Formula; Space group; Case; Functional; Result
NbSe2; P6_3/mmc, No. 194; 2D form, 1 monolayer; PBE+D3(BJ); "mean distance to the nearest neighbour 2.602 Å; height between the outermost atoms 3.374 Å; lattice constant a 3.431 Å"
CoPtFeMn; P4mm, No. 99; (110) slab, 4.1 Å thin film; DFT (PBE); "mean distance to the nearest neighbour 2.448 Å; distance between the film's outermost nuclei 2.162 Å; shortest distance between two atoms 2.324 Å"
LuCsS2; R-3m, No. 166; (11-20) slab, 8.1 Å thin film; DFT (r2SCAN); "mean distance to the nearest neighbour 2.811 Å; distance between the film's outermost nuclei 7.084 Å; shortest distance between two atoms 2.527 Å"
InBi; F-43m; (110) surface, 14.5 Å film; DFT (PBE); "mean distance to the nearest neighbour 2.954 Å; distance between the film's outermost nuclei 12.76 Å; shortest distance between two atoms 2.942 Å"
Nb3Co8; C2/m; (100) surface, 12.0 Å film; DFT (PBE); "mean distance to the nearest neighbour 2.487 Å; distance between the film's outermost nuclei 11.26 Å; shortest distance between two atoms 2.417 Å"
Mg5S3Se2; R3m; (11-20) surface, 4.1 Å film; DFT (PBE); "mean distance to the nearest neighbour 2.408 Å; distance between the film's outermost nuclei 2.271 Å; shortest distance between two atoms 2.350 Å"
GeC; R-3m, No. 166; (11-20) slab, 9.8 Å thin film; DFT (PBE); "mean distance to the nearest neighbour 1.740 Å; distance between the film's outermost nuclei 8.569 Å; shortest distance between two atoms 1.327 Å"
CoNi2Si6; Immm; (100) surface, 5.6 Å film; DFT (LDA); "mean distance to the nearest neighbour 2.281 Å; distance between the film's outermost nuclei 3.819 Å; shortest distance between two atoms 2.247 Å"
BiCuOTe; P4/nmm, No. 129; (100) slab, 6.0 Å thin film; DFT (PBEsol); "mean distance to the nearest neighbour 2.358 Å; distance between the film's outermost nuclei 4.455 Å; shortest distance between two atoms 2.155 Å"
CaAl2Si2; P-3m1; (11-20) surface, 4.1 Å film; DFT (PBEsol); "mean distance to the nearest neighbour 2.562 Å; distance between the film's outermost nuclei 2.433 Å; shortest distance between two atoms 2.463 Å"
FeMnTe2; P-3m1, No. 164; (11-20) slab, 8.3 Å thin film; DFT (PBE); "mean distance to the nearest neighbour 2.661 Å; distance between the film's outermost nuclei 7.118 Å; shortest distance between two atoms 2.648 Å"
ZrCaSi2; -; slab model of the (010) surface, slab thickness of about 8 Å, indexed in the ordered cell, Ca atoms nearest the surface replaced with Ba; DFT (PBE); "mean distance to the nearest neighbour 2.669 Å; height between the outermost atoms 7.667 Å; distance from a replaced site to the nearest atom of the rest of the film 3.228 Å"
NiCuAl2; P4/mmm; (110) surface, 8.3 Å film; DFT (PBE); "mean distance to the nearest neighbour 2.492 Å; distance between the film's outermost nuclei 6.375 Å; shortest distance between two atoms 2.410 Å"
Al2NbTi3C2; P3m1, No. 156; (11-20) slab, 7.7 Å thin film; DFT (PBE); "mean distance to the nearest neighbour 2.238 Å; distance between the film's outermost nuclei 6.106 Å; shortest distance between two atoms 2.007 Å"
ordered MoS1.5Se0.5; C2/m, No. 12; 2D form, 1 monolayer; PBE+D3(BJ); "mean distance to the nearest neighbour 2.421 Å; height between the outermost atoms 3.292 Å; lattice constant a 3.184 Å; lattice constant b 5.509 Å"
ordered In0.5Al0.25Ga0.25P; Cm, No. 8; (010) slab, 6.1 Å thin film; DFT (r2SCAN); "mean distance to the nearest neighbour 2.392 Å; distance between the film's outermost nuclei 4.544 Å; shortest distance between two atoms 2.310 Å"
Sc2Te3; R-3m, No. 166; 2D form, 3-layer; PBE+D3(BJ); "mean distance to the nearest neighbour 2.861 Å; height between the outermost atoms 26.82 Å; mean spacing of the layers 9.954 Å"
B11 TiAg; P4/nmm; (110) surface, 8.1 Å film; DFT (PBEsol); "mean distance to the nearest neighbour 2.768 Å; distance between the film's outermost nuclei 6.084 Å; shortest distance between two atoms 2.714 Å"
chalcopyrite GaCuTe2; I-42d, No. 122; (110) slab, 6.4 Å thin film; DFT (PBEsol); "mean distance to the nearest neighbour 2.533 Å; distance between the film's outermost nuclei 4.818 Å; shortest distance between two atoms 2.498 Å"
zircon-type ZrSiO4; -; (110) slab, 7.0 Å thin film; DFT (r2SCAN); "mean distance to the nearest neighbour 1.719 Å; distance between the film's outermost nuclei 6.548 Å; shortest distance between two atoms 1.625 Å"
TiSi; Cmmm, No. 65; (100) slab, 5.4 Å thin film; DFT (PBEsol); "mean distance to the nearest neighbour 2.645 Å; distance between the film's outermost nuclei 3.712 Å; shortest distance between two atoms 2.639 Å"
Al3GaIn2P3As3; Cm, No. 8; (010) slab, 18.2 Å thin film; DFT (r2SCAN); "mean distance to the nearest neighbour 2.406 Å; distance between the film's outermost nuclei 16.63 Å; shortest distance between two atoms 2.312 Å"
SrAl4; I4/mmm; (100) surface, 8.9 Å film; DFT (PBE); "mean distance to the nearest neighbour 2.815 Å; distance between the film's outermost nuclei 6.994 Å; shortest distance between two atoms 2.628 Å"
Mg3F2Br4; I4/mmm, No. 139; (100) slab, 7.8 Å thin film; DFT (PBE); "mean distance to the nearest neighbour 2.277 Å; distance between the film's outermost nuclei 7.953 Å; shortest distance between two atoms 1.905 Å"